amorphous oxide with a metal composition of In:Ga:Zn = 5:1:3, O atom (bonded to 2 In and 1 Zn; to 2 In and 2 Zn without the defect; 2.40 Å from the defect) at an O vacancy (charge +2; the missing O was bonded to 3 In and 1 Zn; nearest metals In at 2.3 Å, In at 2.3 Å, Zn at 2.6 Å, In at 2.6 Å and In at 3.7 Å) | HSE06 on r2SCAN geometries (remark: such values missed their lab check; a learned potential made the glass) | quadrupole coupling C_Q of ¹⁷O: 4.29 MHz
hydroxylated α-cristobalite SiO2(101) (4.9 OH/nm², single silanols), etch step (*O)3SiF + MeOH(g) → (*O)2SiF(OCH3) + *OH (MeOH breaking the Si-O back bond), 1.63 nm² slab model | HSE06-D3(BJ)//r2SCAN+rVV10 with a ωB97M-V cluster correction (remark: not checked against measurements) | adsorption energy before reaction (negative if bound): -0.71 eV | reaction energy (from the separated reactants to the product): 0.48 eV
tungsten (W) [Im-3m, #229], [001] step on the (110) surface, non-reconstructed (750) vicinal slab, 1 ML step height, 13.4 Å terrace width | LDA on rescaled PBEsol geometries (remark: such dipoles came out smaller than the few measured ones) | step dipole moment per period (positive if it lowers the work function): 0.261 D
a free-standing (100) film of 6 cation layers cut from antipolar orthorhombic (Pbca) HfO2, indexed on a 10.0 × 5.2 × 5.0 Å cell, with 1 HCl taken up on each face per 26 Å² cell | PBEsol on r2SCAN+rVV10 geometries (remark: not checked against measurements; sensitive to the arrangement of H) | magnitude of the difference between its faces' vacuum levels: 0.00 eV